Within r²SCAN+rVV10, FeNbTe2 in P21/c is found to have a ΔHf of -0.4 eV atom⁻¹.
Within r²SCAN+rVV10, Na2H2S3O10F2 in P21212 is found to have a ΔHf of -1.7 eV atom⁻¹.
Within r²SCAN+U, Li2AlRhO4 in Cm (no spin) is found to have a ΔHf of -2.2 eV atom⁻¹.
Within HSEsol, CsPbBr3 in C2/m is found to have a ΔHf of -1.4 eV atom⁻¹.
Lu2Fe3Si in P63/mmc was studied in PBE, where its ΔHf equals -0.4 eV atom⁻¹.
Within r2SCAN, SrPtSi3 in I4mm is found to have a ΔHf of -0.7 eV atom⁻¹.
Ba2YFe3O8 in P4/mmm was studied in r²SCAN+U, where its ΔHf equals -2.6 eV atom⁻¹.
Cr8NiZn in P4mm (no spin) was studied in PBE, where its ΔHf equals 0.1 eV atom⁻¹.
CsCoMoCl6 in F-43m was studied in r²SCAN+U, where its ΔHf equals -1.3 eV atom⁻¹.
Within r2SCAN, ScMgGa in P4/nmm is found to have a ΔHf of -0.4 eV atom⁻¹.
RbNaMn2O4 in P21 was studied in r²SCAN+U+rVV10, where its ΔHf equals -1.9 eV atom⁻¹.
Within r²SCAN+U, Ni2FeSbO6 in R3 is found to have a ΔHf of -1.5 eV atom⁻¹.
SnF4 in I4122 was studied in PBE, where its ΔHf equals -2.3 eV atom⁻¹. In experiments on SnF4 (I4/mmm), the formation enthalpy is -1188 kJ/mol (298.15 K).
Within r²SCAN+rVV10, ClO2F in P1 is found to have a ΔHf of -0.3 eV atom⁻¹.
K2NiP2 in Pnma was studied in r2SCAN, where its ΔHf equals -0.6 eV atom⁻¹.
NaPbCu2F7 in Cc was studied in r2SCAN, where its ΔHf equals -2.2 eV atom⁻¹.